DFT results

r2SCAN+rVV10 gives Cmcm Sr2Ta2O7(010) on F-43m GaAs(110) a work of separation of 0.788 J/m², a shortest distance across of 2.09 Å and an interface dipole of -1.59 eV. r2SCAN+rVV10 predicts that a film of cubic Rb2O(110) on cubic Si(110) has a work of separation of 1.44 J/m², a shortest distance across of 1.60 Å and an interface dipole of -2.61 eV. r2SCAN+rVV10 predicts that a film of orthorhombic CuTe(001) on hexagonal Ru(0001) has a work of separation of 1.78 J/m², a shortest distance across of 2.67 Å and a contact potential of -0.483 eV. r2SCAN+rVV10 predicts that Pm-3m LaZn(110) on Fm-3m CaF2(110), fit 2 (remark: this method failed a lab check: work of separation) has a work of separation of 1.07 J/m². r2SCAN+rVV10 gives a film of cubic TbNiSb(100) on cubic MnO(100) a work of separation of 1.26 J/m², a shortest distance across of 1.89 Å and an interface dipole of 0.305 eV. r2SCAN+rVV10 gives a film of fcc Al(100) on tetragonal MgAs4(101) (remark: this method failed a lab check: work of separation) a work of separation of 0.948 J/m². r2SCAN+rVV10 predicts that a film of tetragonal Ba2ZrO4(001) on cubic Ge(100), coincidence cell 4 has a work of separation of 0.770 J/m², a shortest distance across of 1.80 Å and an interface dipole of -2.47 eV. r2SCAN+rVV10 predicts that a film of tetragonal NbPd3(112) on hexagonal Mg(10-11), coincidence cell 3 has a work of separation of 2.84 J/m², a shortest distance across of 2.57 Å and a contact potential of 1.00 eV. r2SCAN+rVV10 predicts that a film of tetragonal CdZnTe2(112) [zincblende (110)] on trigonal MgCl2(0001) has a work of separation of 0.138 J/m², a shortest distance across of 3.71 Å and an interface dipole of 0.0827 eV. r2SCAN+rVV10 predicts that a film of fcc Pd(100) on fcc Pt(100), coincidence cell 3 has a work of separation of 4.67 J/m², a shortest distance across of 2.75 Å and a contact potential of -0.684 eV. r2SCAN+rVV10 predicts that a film of monoclinic ScTaO4(010) on tetragonal CuInSe2(101) has a work of separation of 0.524 J/m², a shortest distance across of 1.97 Å and an interface dipole of -0.510 eV. r2SCAN+rVV10 predicts that a film of hcp Lu(0001) on fluorite CaF2(111) (remark: this method failed a lab check: work of separation) has a work of separation of 0.844 J/m². r2SCAN+rVV10 gives a film of tetragonal Cu2ZnGeS4(001) on α-B6O(01-12) a work of separation of 2.09 J/m², a shortest distance across of 1.87 Å and an interface dipole of -0.0988 eV. r2SCAN+rVV10 predicts that a film of tetragonal MoSi2(001) on zinc-blende AlSb(110) (remark: this method failed a lab check: work of separation) has a work of separation of 1.37 J/m². r2SCAN+rVV10 predicts that a film of fluorite CaF2(110) on tetragonal AgGaS2(110) has a work of separation of 0.661 J/m², a shortest distance across of 1.86 Å and an interface dipole of -2.13 eV. r2SCAN+rVV10 predicts that a film of rhombohedral RbTmO2(10-14) on orthorhombic LaScO3(111) has a work of separation of 1.23 J/m², a shortest distance across of 2.18 Å and an interface dipole of -1.20 eV. r2SCAN+rVV10 gives a film of cubic LaZn(111) on orthorhombic GeSe(100) (remark: this method failed a lab check: work of separation) a work of separation of 1.49 J/m². r2SCAN+rVV10 predicts that a film of hexagonal YCu5(10-10) on wolframite InNbO4(010) (remark: this method failed a lab check: work of separation) has a work of separation of 2.50 J/m². r2SCAN+rVV10 gives a film of cubic HfRu(111) on fcc Cu(111), coincidence cell 2 a work of separation of 3.79 J/m², a shortest distance across of 2.52 Å and a contact potential of -0.806 eV. r2SCAN+rVV10 predicts that a film of fcc Cu(111) on orthorhombic SrN6(001), coincidence cell 4 (remark: this method failed a lab check: work of separation) has a work of separation of 0.406 J/m². r2SCAN+rVV10 predicts that a film of δ-Ni2Si(001) on rhombohedral KBrO3(11-20) (remark: this method failed a lab check: work of separation) has a work of separation of 1.62 J/m². r2SCAN+rVV10 predicts that C2/m NbAs2(10-1) on P63/mmc Zr3Al3C5(0001) has a work of separation of 2.12 J/m², a shortest distance across of 2.49 Å and a contact potential of 2.20 eV. r2SCAN+rVV10 predicts that P63mc BeO(11-20) on P21 Te2O5(10-1), fit 3 has a work of separation of 1.22 J/m², a shortest distance across of 1.57 Å and an interface dipole of 0.228 eV. r2SCAN+rVV10 predicts that a film of trigonal BaMg2As2(0001) on hexagonal MoTe2(0001), coincidence cell 2 has a work of separation of 0.393 J/m², a shortest distance across of 3.00 Å and an interface dipole of -0.0640 eV. r2SCAN+rVV10 predicts that the Ru(0001)/ZnTiO3(0001) interface (remark: this method failed a lab check: a work of adhesion's change between two substrates) has a work of separation of 1.40 J/m², a work of adhesion (at most twice the metal's surface energy) of 1.40 J/m² and a contact angle of 125 degrees. r2SCAN+rVV10 gives a film of rhombohedral CuGaO2(01-12) on cubic InAs(100), coincidence cell 2 a work of separation of 0.804 J/m², a shortest distance across of 2.19 Å and an interface dipole of 0.119 eV. r2SCAN+rVV10 gives a film of CaCu5-type ThIr5(10-10) on orthorhombic SrBi2Ta2O9(110) (remark: this method failed a lab check: work of separation) a work of separation of 2.33 J/m². r2SCAN+rVV10 gives a film of orthorhombic Cu3Ge(001) on tetragonal TeO2(101) (remark: this method failed a lab check: work of separation) a work of separation of 0.626 J/m². r2SCAN+rVV10 gives a film of cubic InSb(110) on cubic La2O3(110) a work of separation of 0.466 J/m², a shortest distance across of 2.10 Å and an interface dipole of 1.46 eV. r2SCAN+rVV10 gives a film of cubic ZnSe(110) on tetragonal Si3Ge(110) [diamond structure (100)], coincidence cell 2 a work of separation of 0.822 J/m², a shortest distance across of 2.29 Å and an interface dipole of 0.194 eV. r2SCAN+rVV10 predicts that a film of wurtzite-derived Zn2PN3(100) on orthorhombic Si2N2O(100), coincidence cell 2 has a work of separation of 1.22 J/m², a shortest distance across of 1.82 Å and an interface dipole of -0.825 eV. r2SCAN+rVV10 predicts that the Os(0001)/ZrC(001) interface has a work of separation of 3.34 J/m², a work of adhesion (at most twice the metal's surface energy) of 3.34 J/m², a contact angle of 94.7 degrees and a spacing of 1.54 Å.